{"formula": "Pd4Pt4Ag", "sg": "#139", "xc": "r²SCAN", "N_4d(EF) of Pd in states/(eV·Pd atom)": 1.28, "N_5d(EF) of Pt in states/(eV·Pt atom)": 1.65, "N_4d(EF) of Ag in states/(eV·Ag atom)": 0.21}